crystal, space group, system, method, remark, result
β-trisilicon tetranitride, -, "V(N)–C(Si), N site with 3 Si ligands, mean bond length 1.74 Å, net spin moment 0 μB when the charge is -1 and 1 μB when it is -2, metastable geometry at charge -2", DD-r2SCAN, -, transition level above valence band (-1/-2) 6.04 eV; transition level below conduction band (-1/-2) 0.91 eV
α-aluminium trifluoride, -, point defect Ag(i), r²SCAN, -, "distance from the Ag atom to its nearest neighbour, F (charge +2) 2.06 Å"
zinc-blende GaAs, F-43m, "Se on As's site next to a vacancy of As, net spin 1 μB at charge +1 and 0 μB at charge 0", r²SCAN, one charge is never the lowest (negative U); one vibration describes it poorly; such values missed their lab check, "effective phonon energy (charge +1, along the +1/0 configuration coordinate) 8 meV; Huang Rhys factor (charge 0, from the geometry of charge +1) 32; effective phonon energy (charge 0, along the +1/0 configuration coordinate) 10 meV; emission width at 0 K (electron capture at charge +1) 0.06 eV"
amorphous Ga-Zn oxide (Ga:Zn = 1:1), -, "Zn atom (bonded to 3 O; to 4 O without the defect; 2.49 Å from the defect) at interstitial H (charge -1; as a hydroxyl; nearest metals Zn at 2.3 Å, Zn at 2.5 Å, Zn at 2.6 Å, Zn at 2.6 Å and Ga at 2.8 Å)", HSE06 on r2SCAN geometries, such values missed their lab check; a learned potential made the glass; metals trap two of the electrons, quadrupole coupling C_Q of ⁶⁷Zn -25.5 MHz
CuBe intermetallic, #221, "(112)[-1-11] shear loading, all other σ_ij = 0", r²SCAN, the structure may change to another form before the highest stress, true shear stress (at 31.5% shear strain) 4.41 GPa; true shear stress (at 35% shear strain) 3.99 GPa
α-cristobalite SiO2(101) with 4.9 single silanols per nm², -, "O atom (in C4H11O2Si; bonded to C and Si; accepting an H bond from O; one of 2 alike) of the adsorbed product of the step O-Si(OEt)3* → O-SiH(OEt)2* + MeCH=O (earlier: Si(OEt)4 binds at O-H and loses OEt as EtOH), coverage 0.61 per nm²", HSE06 ΔSCF on r2SCAN+rVV10 geometries, "its lab check passed, but had no case like this; the product may have lower forms", "core-level O 1s binding energy (from the vacuum level of the adsorbate-free surface, calibrated to one measured line) 538.26 eV; core-level O 1s binding-energy shift (relative to the substrate's own line) 0.31 eV"
amorphous In-Ga-O with In:Ga = 1:1, -, "In atom (bonded to 6 O; 3.97 Å from the defect) at an O vacancy with one H 3.7 Å away (charge -1; as H on metal; the missing O was bonded to 1 In and 2 Ga; the metals nearest to the vacant site are In at 1.5 Å, In at 2.0 Å, In at 2.4 Å, In at 3.3 Å and Ga at 3.3 Å)", LAK on r2SCAN geometries, "such values missed their lab check, which had only other elements; a learned potential made the glass; it may ionize in a larger cell; metals trap two of the electrons, and in HSE06 such forms are almost never as stable as charge +1", quadrupole coupling C_Q of ¹¹⁵In 210 MHz
SiH3N(CH3)2 adsorbed on Si-terminated C54-TiSi2(111) precovered with 8.8 Si per nm², -, 1.36 nm² cell, r2SCAN+rVV10//rev-vdW-DF2, the same calculation in rev-vdW-DF2 missed its lab check on clean surfaces; an adsorbed state may be short-lived; it binds differently on the clean surface, change in adsorption energy from the clean surface (positive if weaker) 0.12 eV
conversion of adsorbed Mo(acac)2 and adsorbed O to adsorbed Mo(CH3C(O)CHC(CH2)O)(acac) and adsorbed OH on Mo(111), -, acac: acetylacetonate, RPBE//rev-vdW-DF2, this method puts whole depositions too far uphill, reaction energy (each species adsorbed separately) 0.23 eV
the reaction Ni(EtCp)2* + H* → Ni(EtCp)* + EtCpH* on Al-terminated NiAl(100), -, EtCpH: 1-ethylcyclopentadiene, rev-vdW-DF2, "this method missed its lab check; the path may rise further; only an estimate, as no saddle converged", activation barrier from the separately adsorbed reactants 1.25 eV
elementary step CH3C(C)NH* + * → CH3CNH* + C* on Pt(111), -, -, RPBE//rev-vdW-DF2, not checked against measurements, reaction energy (each species adsorbed separately) -0.01 eV
a shorted capacitor of wurtzite Al0.86B0.14N (0001) between Nb-ended NbN(111) electrodes, -, "8 cation planes thick, ordered alloy with zigzag chains of the rarer cation, rock-salt NbN strained to fit the film, single domain, at the interface that the polarization points toward", r2SCAN+rVV10, not checked against measurements; an electrode reconstructed; an interface reacted; the film reconstructed here, areal density of contacts from the film's Al to the electrode's N 3.6 per nm²; shortest length of contacts from the film's Al to the electrode's N 1.98 Å; mean length of contacts from the film's Al to the electrode's N 2.04 Å; areal density of contacts from the film's N to the electrode's Nb 5.4 per nm²; shortest length of contacts from the film's N to the electrode's Nb 2.05 Å; mean length of contacts from the film's N to the electrode's Nb 2.17 Å
F-terminated Si(110) (one F per surface Si atom), -, "etch step (*Si)(*SiF)SiF2 + F(g) → (*SiF)SiF3 + *Si• (F• breaking the Si-Si back bond; once the site has reacted with 1 F2), in-plane cell area of 1.25 nm²", HSE06-D3(BJ)//r2SCAN+rVV10, "its k-points omit Γ, so the gap may be too wide", "theoretical gap of the thin slab with its surface states (before the step) 2.45 eV; highest occupied level of the slab (before the step, relative to vacuum) -7.45 eV; lowest unoccupied level of the slab (before the step, relative to vacuum) -4.99 eV; theoretical gap of the thin slab with its surface states (with the products adsorbed) 1.50 eV"
indium gallium zinc oxide, #10, "Si(Ga)–N(O), ordered-cation model, O site with local environment Ga×2, Zn×2, mean 2.03 Å, N↑ − N↓ equivalent to 1 μB at q = +1 and 0 μB at q = 0", r²SCAN, this method missed its lab check, transition level above valence band (+1/0) 0.68 eV; transition level below conduction band (+1/0) 1.11 eV
amorphous In-Ga-Zn oxide (In:Ga:Zn = 3:2:1), -, "O atom (bonded to 3 In and 1 Zn; 3.37 Å from the defect) at interstitial H (charge -1; as a hydroxyl; nearest metals Ga at 2.4 Å, In at 2.8 Å, Zn at 2.9 Å, Zn at 3.0 Å and Ga at 3.6 Å)", HSE06 on r2SCAN geometries, "such values missed their lab check; a learned potential made the glass; it may ionize in a larger cell; metals trap two of the electrons, and in HSE06 such forms are almost never as stable as charge +1; includes a lasting rearrangement of the glass", quadrupole coupling C_Q of ¹⁷O -2.70 MHz
N-decorated As vacancy near the Al2O3 interface on the Ga-terminated GaAs(001) surface, -, "1.7 Å below interface 1 on the GaAs side, top Al2O3/cation-terminated GaAs(001) interface", TASK, one site in one model; shallow levels aren't counted, stable charge with the Fermi level at the VBM of GaAs 0.00 e; stable charge with the Fermi level at the CBM of GaAs -1 e